Simulation summary

According to DFT-LDA, In2GaP2Bi (P3m1, #156) has a cell volume per atom of 26.6 Å³/atom.
According to DFT (PBE), PbCsClBr2 (P4/mmm, #123) (under 0.5 GPa) has a cell volume per atom of 40.3 Å³/atom.
In the lab, Sr (fcc, Fm-3m) shows a shear modulus of 6.08 GPa (298 K, annealed) and a Young's modulus of 16 GPa. At the r2SCAN meta-GGA level, Sr (C2/m, #12) (remark: doubtful: differences from other cells or methods may come from unequal k-meshes, smearings or other settings) shows a Hill shear modulus of 6.12 GPa and a Young's modulus (Voigt–Reuss–Hill average) of 15.79 GPa.
At the PW91 level, WHfC2 (P4/mmm, #123) (at the lattice parameters of HfTaC2) shows a near-Fermi-level density of states (DOS, window half-width ≈ 0.2 eV) of 0.368 states/eV per atom and an average Fermi velocity of 7.441 10⁵ m/s.